First-principles data

TiP2O6F2 in P-3m1, No. 164 by rVV10 (remark: doubtful) -> directionally averaged hole effective mass (harmonic mean) 1.970 m₀
MgZn2S2Te in Imm2 by MVS -> directionally averaged hole effective mass (harmonic mean) 0.616 m₀
ordered Ga0.2Al0.8N in I-4, No. 82 by PBEsol+D3(BJ) (remark: doubtful) -> directionally averaged hole effective mass (harmonic mean) 0.618 m₀
NaSbOCl4 in C2/m by rVV10 (remark: doubtful) -> directionally averaged hole effective mass (harmonic mean) 1.678 m₀
SnSrTe2 in Cm, No. 8 by mBJ -> directionally averaged hole effective mass (harmonic mean) 0.194 m₀
HgZn2AsI3 in Pm, No. 6 by r2SCAN meta-GGA -> directionally averaged hole effective mass (harmonic mean) 0.352 m₀, largest normal-mode wavenumber at the simulation cell's Brillouin-zone center 255.7 cm-1
GaIn2P2Sb in I-4m2, No. 119 by r2SCAN meta-GGA -> directionally averaged hole effective mass (harmonic mean) 0.097 m₀
SrCaSTe in R3m, No. 160 by rVV10 -> directionally averaged hole effective mass (harmonic mean) 0.409 m₀
MgCdSSe in P3m1, at 3 GPa by WC -> directionally averaged hole effective mass (harmonic mean) 0.496 m₀
InNa2CsCl6 in R3, No. 146 by HSE06 hybrid DFT (remark: doubtful) -> directionally averaged hole effective mass (harmonic mean) 3.358 m₀
Au2RbCsF8 in Imm2, No. 44 by DFT (PBEsol) (remark: doubtful: two programs disagree under PBEsol) -> directionally averaged hole effective mass (harmonic mean) 2.855 m₀
Bi3SbSe4Te2 in Cm, No. 8 by HSE06+D3(BJ) -> directionally averaged hole effective mass (harmonic mean) 0.130 m₀, mixing enthalpy with respect to R3m Sb2Se2Te and R3m Bi2Se2Te 6.909 meV/atom
Cs3AuBr2 in I4/mmm by DFT (PBEsol) -> directionally averaged hole effective mass (harmonic mean) 0.797 m₀, GH 5.34 GPa, E_VRH 13.90 GPa, elastic stiffness constant C11 18.58 GPa, elastic stiffness constant C12 13.35 GPa
Ba2Bi2O2Te2S in C2/m by MS0 (remark: doubtful) -> directionally averaged hole effective mass (harmonic mean) 0.391 m₀
InGa3AlP5 in R3m by r2SCAN meta-GGA -> directionally averaged hole effective mass (harmonic mean) 0.316 m₀
AlIn2As2Sb in Imm2, No. 44 by r2SCAN+D4 -> directionally averaged hole effective mass (harmonic mean) 0.089 m₀